Calculations on Ge with PBE0 yield a theoretical band gap E_g of 1.28 eV. With DFT-LDA, we obtain for β-quartz SiO2 a theoretical band gap E_g of 5.44 eV. In experiments on SiO2 (phase not stated), the band gap is 9.0 eV (300 K). With HSE06@PBE, we obtain for In3GaTeSe3 (Cm) (+2% uniaxial strain along [001], other dimensions held) a theoretical band gap E_g of 0.70 eV. With DFT (PBE), we obtain for MnFeTi4O8 (F-43m) ((001) in-plane biaxial strain of -2%) a theoretical band gap E_g of 0.00 eV.